DFT results

Ga3Ge2 (P4/mbm)
functional: optB88-vdW
remark: doubtful: it includes the strain energy of another functional's geometry
formation energy per atom: 0.2 eV per atom

Pb3Si3C2 (P3m1)
functional: PW91
remark: doubtful: it includes the strain energy of another functional's geometry
formation energy per atom: 1.5 eV per atom